First-principles data

[rev-vdW-DF2] IrHfCa [P4/nmm] (remark: doubtful: it includes the strain energy of another functional's geometry): enthalpy of formation = -0.6 eV per atom
[DFT (LDA)] NbTe3Se8 [C2/m] (remark: doubtful: it includes the strain energy of another functional's geometry): enthalpy of formation = -0.2 eV per atom
[DFT (r2SCAN)] Ga3AuBa [I4mm]: enthalpy of formation = -0.6 eV per atom
[DFT (r2SCAN)] TiRu2HfO8 [Cmmm]: enthalpy of formation = -2.3 eV per atom